Simulation summary

At the r²SCAN level, LaGa3(BO3)4 [R32] shows a B0 of 188 GPa.